{"compound": "amorphous InGaZnO_x (In/Ga/Zn molar ratio 4/2/3)", "system": "Zn atom (bonded to 4 O at 1.95 to 2.01 Å), quenched, defect-free, sample ID 6", "method": "HSE06 on r2SCAN geometries", "remark": "such values missed their lab check; a learned potential made the glass", "⁶⁷Zn quadrupolar coupling constant C_Q [MHz]": 10.9}